DFT results

[DFT (r2SCAN)] rearranged form of bare monoclinic HfO2(001), then modified (O replaced by 2 F: 2.8 per nm²), recoil ejection of HfF2 from the surface, kick along the outward normal to the group HfF2 as a whole with ligands that it shared with its neighbours, which has 4 Hf-O and 2 F-Hf bonds to the surface and whose Hf lies 1.21 Å below the highest atom, 1.06 nm² cell at 0 K: mean Bader charge of the O bonded to it (before the kick) = -1.30 e